DFT (r2SCAN) run on Na2PdS2 (space group Immm, orthorhombic) finished: static ε_r = 12.9
DFT (r2SCAN) run on anatase-type zirconia finished: static ε_r = 15.2 [experiment: ZrO2 (phase not stated): static permittivity 25 (approximate value)]
DFT (r2SCAN) run on SrSbBiO6 (space group P312, trigonal), [11-20] axis strained uniaxially by +1.5% finished: static ε_r = 9.9
DFT (PBEsol) run on GaAl2N3 (space group Imm2, orthorhombic), [001] axis strained uniaxially by -0.75% finished: static ε_r = 9.0
DFT (r2SCAN) run on strontium arsenide (space group P-3m1, trigonal) (remark: doubtful: it relaxed to a cell whose proportions differ from the given one's by over 8%) finished: static ε_r = 14.9
DFT (r2SCAN) run on RbHgScF6 (space group P312), -1.2% uniaxial strain along [11-20] finished: static ε_r = 7.6
DFT (r2SCAN) run on MgCdZn2Te2Se2 (space group C2, monoclinic) finished: static ε_r = 9.5
DFT (PBEsol) run on BaSrN6Cl2 (space group Pm) finished: static ε_r = 8.6
DFT (PBEsol) run on CdGa4P4S (space group R3m, rhombohedral) finished: static ε_r = 12.3
DFT (r2SCAN) run on AgBSeS (space group Cc, monoclinic) finished: static ε_r = 9.3
DFT (r2SCAN) run on BeNaAgSiSe4 (space group I-4, tetragonal), [110] axis strained uniaxially by -2.4% finished: static ε_r = 8.8
DFT (r2SCAN) run on Ca2TaNbO7 (space group Cm, monoclinic) finished: static ε_r = 10.1